DFT results

1. Sc2BiTe in Pbcm: r²SCAN+rVV10 electron occupation of the 3d subshell per scandium atom 1.9, band center ε_3d − EF of occupied Sc states -2.42 eV, electron occupation of the 6s subshell per bismuth atom 1.7, band center ε_6s − EF of occupied Bi states -11.28 eV, electron occupation of the 6p subshell per bismuth atom 4.0, band center ε_6p − EF of occupied Bi states -2.72 eV
2. Rb₂SrBr₄ in Pbam, no. 55: r²SCAN+rVV10 electron occupation of the 4p subshell per rubidium atom 6.0, occupied Rb 4p band center relative to the valence band maximum -8.81 eV, electron occupation of the 4p subshell per bromine atom 5.8, occupied Br 4p band center relative to the valence band maximum -0.76 eV
3. SrIrGe₂Si in I4mm, no. 107: DFT-r2SCAN electron occupation of the 3p subshell per silicon atom 2.8, band center ε_3p − EF of occupied Si states -3.32 eV
4. K₂Ga₂O(BO₃)₂ in P321, no. 150: DFT-r2SCAN electron occupation of the 3p subshell per potassium atom 6.0, occupied K 3p band center relative to the valence band maximum -11.13 eV, electron occupation of the 4s subshell per gallium atom 0.5, occupied Ga 4s band center relative to the valence band maximum -6.17 eV, electron occupation of the 4p subshell per gallium atom 0.8, occupied Ga 4p band center relative to the valence band maximum -3.55 eV